r2SCAN+rVV10 gives MoCl5 adsorbed on a full inhibitor layer of trimethylamine (bound by NMe3 → C3H8N* + ½ H2; 3.3 per nm²) on bare molybdenum(110) (1.54 nm² cell) (remark: not checked against measurements; the inhibitors move aside, over an unknown barrier) a non-dissociative adsorption energy (negative if bound) of -4.48 eV.
ωB97M-V/SMD//B3LYP-D4 predicts that Ge-Ge bond cleavage by F⁻ in the germanium cluster model GeH2(GeH3)-GeH3 in water (3 further explicit waters, etchant at 1 mol/L, direct path with no adduct) (remark: this method missed its lab check) has a ΔG of the reactant complex vs. separated reactants (25 °C) of 35.4 kJ/mol, a G_rel of the intermediate after bond scission and attachment of a new group to the center (25 °C, reference: separated reactants) of 134.2 kJ/mol, a Gibbs free energy of TS2 (Ge–O bond formation with H transfer) relative to the separated reactants at 25 °C of 159.2 kJ/mol and a relative Gibbs energy of the post-reaction complex (25 °C, separated reactants as zero) of 67.2 kJ/mol.
DFT-LDA gives polar orthorhombic (Pca21) Hf0.5Zr0.5O2 with Ga on 12.5% of the cation sites and compensating vacancies on 3.12% of the O sites ((001) film at 0% biaxial strain, one quasi-random Hf14Zr14Ga4O62 cell, single domain, axis 1 the long one and 3 along the polarization as counted from fluorite) (remark: not checked against measurements) an elastic constant C44 of 70 GPa, an elastic constant C55 of 58 GPa and an elastic constant C66 of 83 GPa.
optB88-vdW//rev-vdW-DF2 predicts that the reaction SiOC(CH3)(CHC(CH3)(O))* → acac* + Si* on Si-terminated IrSi(011) (axes b < a < c) (acac: acetylacetonate) (remark: not checked against measurements) has an energy change of the surface reaction, each species adsorbed on its own of 0.38 eV.
rev-vdW-DF2 predicts that the Si_Ti point defect 4.2 Å beneath the Al-terminated (110) surface of γ-TiAl (indices of the four-atom cell) has a h_Si above the clean-surface top atomic plane of -4.18 angstrom, an off-center displacement of Si of 0.02 angstrom, a nearest-neighbor Si–Ti distance of 2.60 angstrom, a nearest-neighbor Si–Al distance of 2.85 angstrom, a net Bader charge of Si of -1.35 e and a max. host atom displacement of 0.24 angstrom.
harmonic transition-state theory on rev-vdW-DF2 predicts that the step AlH(CH3)2Cl* + Cu* → Al(CH3)2Cl* + CuH* on the Al-terminated (001) facet of the θ phase of CuAl2 (remark: this method missed its lab check on barriers) has a log10(k_rev/s⁻¹) at 300 °C, per site at unit coverages of 8.9.
ωB97M-V/SMD//B3LYP-D4 predicts that Ge–Si bond cleavage in Ge(GeH3)2(OH)-SiH3 (a cluster model of SiGe) by OH⁻ in aqueous solution (3 further explicit waters, etchant at 1 mol/L, associative path) (remark: this method missed its lab check; the change with temperature is unreliable; ωB97M-V's barriers for Ge and SiGe are far above those from measured etch rates) has a Gibbs free energy barrier at 80 °C (largest rise from the reactants or any preceding minimum) of 98.0 kJ/mol and a log₁₀(k_TST/s⁻¹) per bond (80 °C, [etchant] = 1 M) of -1.6.
HSE06 on r2SCAN geometries gives an O atom (neighbours Ga at 1.82 Å (which has 4 O), Zn at 1.90 Å (4 O), In at 2.15 Å (5 O); 2.56 Å from the defect) at interstitial H (charge 0; as H on metal; nearest metals Zn at 1.8 Å, In at 2.7 Å, In at 3.0 Å, Zn at 3.4 Å and Zn at 3.5 Å) in underdense amorphous InGaZnO4 of density 5.24 g/cm³ (remark: a learned potential made the glass; this form is never the stable one in HSE06) an isotropic ¹⁷O hyperfine constant a_iso of -36.6 MHz, a principal value of A(¹⁷O) with the smallest magnitude of -21.8 MHz, a principal ¹⁷O hyperfine coupling constant of intermediate magnitude of -22.1 MHz and a ¹⁷O HFC tensor principal value of greatest magnitude of -66.0 MHz.